Calculated properties

[DFT-PBEsol] amorphous SiO2 with 4.1 OH per nm², band of the Si-O stretch of O bonded to Hf and Si (mixed with the Si-O stretch of OH bonded to Si; the lower in wavenumber of 2 such; 4 modes per cell) at the reacting site after the step O-H* + (O)2Hf(C5H5)(NMe2)* → (O)3Hf(C5H5)* + HNMe2 (earlier: HfCp(NMe2)3 binds at O-H and loses NMe2 as HNMe2, then the grafted group loses NMe2 as HNMe2 to another O-H), 1.5 nm² cell (remark: not checked against measurements; one small patch, and a learned potential made the glass; the product may have lower forms; rough, from few k-points): per-cell infrared absorption intensity summed over x and y in the surface plane = 1200 km/mol
[HISS] GaP, Rh substituting for Ga, net magnetization 3 μB (q = -1), 2 μB (q = -2): configuration-coordinate difference ΔQ between the q = -1 and q = -2 equilibrium geometries = 2.28 amu^½ Å, largest atom displacement on changing charge state, -1/-2 = 0.13 Å
[DFT (r2SCAN)] amorphous Ga-Zn oxide (Ga:Zn = 1:1), Ga atom (neighbours O at 1.88, 1.88, 1.89 and 1.95 Å; nearest metal Zn at 3.02 Å; 2.27 Å from the defect) at an O vacancy (charge +2; the missing O was bonded to 1 Ga and 2 Zn; nearest metals Ga at 2.3 Å, Zn at 2.4 Å, Zn at 2.9 Å, Ga at 2.9 Å and Ga at 3.1 Å) (remark: not checked against measurements; a learned potential made the glass; without the cell's charged background, about 0.2 eV higher per unit of positive charge; with the core hole its sign may differ): initial-state Ga 1s core-level shift (CLS) from the mean Ga binding energy in the defect-free film = 1.18 eV, Ga 1s binding energy shift without final-state effects, relative to the same atom in the absence of the defect = 1.33 eV
[DFT-PBEsol] one Sn adatom at the A step of Ti(0001), the step with a square microfacet (remark: the same calculation in r2SCAN+rVV10 missed its lab check on metal adatoms): adsorption energy at the base of the step, with respect to an isolated atom (negative means binding) = -5.181 eV
[DFT (r2SCAN)] amorphous 3:1:1 indium-gallium-zinc oxide, In atom (neighbours O at 2.10, 2.12, 2.22, 2.29 and 2.33 Å; H at 1.90 Å; nearest metal In at 3.25 Å; 1.9 Å from the defect) at interstitial H (charge -1; as H on metal; nearest metals In at 1.9 Å, In at 2.0 Å, Zn at 2.7 Å, Ga at 2.9 Å and In at 3.4 Å) (remark: not checked against measurements; a learned potential made the glass; usually not the lowest form at this charge; without the cell's charged background, about 0.2 eV higher per unit of positive charge; with the core hole its sign may differ): initial-state In 1s core-level shift (CLS) from the mean In binding energy in the defect-free film = -0.13 eV, In 1s binding energy shift without final-state effects, relative to the same atom in the absence of the defect = -0.10 eV
[DFT (r2SCAN)] amorphous 1:3:2 indium-gallium-zinc oxide, O atom (bonded to 1 In and 3 Zn; 3.14 Å from the defect) at an O vacancy (charge 0; the missing O was bonded to 1 In, 2 Ga and 1 Zn; nearest metals In at 1.6 Å, Ga at 2.0 Å, Zn at 2.1 Å, Ga at 2.2 Å and Zn at 3.6 Å) (remark: such values missed their lab check; a learned potential made the glass): ¹⁷O quadrupolar coupling constant C_Q = -1.63 MHz, quadrupolar asymmetry parameter η_Q = 0.31
[harmonic transition-state theory on optB88-vdW//rev-vdW-DF2] the reaction CH3CH2I* → C2H5* + I* on Rh(111) precovered with 1.3 hfac per nm², 1.57 nm² cell, hfac: hexafluoroacetylacetonate (remark: the same calculation in rev-vdW-DF2 missed its lab check on clean surfaces' barriers; any barrier to entering the layer is left out; further bonds break past the saddle): log10(reaction probability per collision from the gas) at 300 °C, site blocking by the layer ignored = 0.0
[optB88-vdW on rev-vdW-DF2 geometries] clean Ru(0001), ordered monolayer of the thiol C6HF5S (R-SH → RS* + ½ H2, R = pentafluorophenyl), packing density 3.17 molecules/nm², 2 per supercell (remark: this kind of calculation missed its lab check; such changes were mostly too negative; noisy by about 0.05 eV; a ring has leant over, and binds through its carbons): overlayer-induced change in work function ΔW = 0.22 eV
[r2SCAN+rVV10] antipolar orthorhombic ZrO₂ (Pbca) with 3.12 cat.% Y, 3.12 cat.% Gd and charge-compensating oxygen vacancies (1.56% of O sites), 0 GPa, Zr₃₀YGdO₆₃ quasirandom supercell, single configuration (remark: not checked against measurements): shortest cell edge in the pseudocubic setting = 5.050 Å, intermediate pseudocubic lattice parameter = 5.113 Å, maximum pseudocubic lattice parameter = 5.274 Å
[PBEsol on HSE06 geometries] ZrSiO4 (space group I41/amd), N on O's site next to N on O's site, charge +1, spin 1/2, about C1 symmetry, nucleus: Si with 3 O at 1.62 Å and 1 N at 1.77 Å, 2.57 Å from the atom with the most spin (remark: a lower, rearranged state exists; the isotropic part lacks core polarization): ²⁹Si isotropic hyperfine coupling constant = -60.5 MHz, b(²⁹Si) (A∥ = a + 2b) = -6.37 MHz
[optB88-vdW//rev-vdW-DF2] the reaction SiHCl3* → SiCl3* + H* on Si-terminated NbSi2(10-12) precovered with 3.9 CH3O per nm², 1.53 nm² cell (remark: the same calculation in rev-vdW-DF2 missed its lab check on clean surfaces' barriers; the saddle is mainly another motion than the bond's breaking): saddle-point energy with respect to the gaseous reactant = -0.40 eV
[DFT-PBEsol] wurtzite Al₀.₆₇Sc₀.₃₃N with 8.33% Ca and 8.33% Si on the cation sublattice, unstressed, one Al₂₄Sc₁₆Si₄Ca₄N₄₈ SQS, uniform polarity inversion across the flat-layer hexagonal state (remark: not checked against measurements): polarization reversal barrier = 83.0 meV per formula unit, E_reversed − E_initial (dopants fixed in place) = 6.1 meV per formula unit, c-axis spontaneous polarization, half the polarization change on switching = 106.5 μC/cm²